Computed values

- orthorhombic NaAg₆Al₆ (space group #71): DFT (r2SCAN) magnetic moment 0.00 μB/atom
- rhombohedral PtS₂ (space group #166): r²SCAN+D4 magnetic moment 0.00 μB/atom